Compound, Case, Functional, Remark, Si–O distance for the scissile bond (attacked to departing atom) [Å], Distance of the molecule's chlorine atom from the attacked silicon atom [Å], Distance between the Cl of the molecule and the transferred H [Å], Distance between the leaving O and the transferred H [Å]
"borosilicate glass (Si30B8O72 model, Si:B = 15:4)", "reaction Si-O + HCl → Si-Cl + H-O of one molecule with one Si-O bond, single typical site, bond length 1.61 Å, target Si coordination: 4 O, leaving O coordination: 2 Si, bond angle at O: 144°, molecule alongside but not yet reacted", r²SCAN+rVV10, the glass is a bond-switching model, 1.61, 3.97, 1.29, 3.64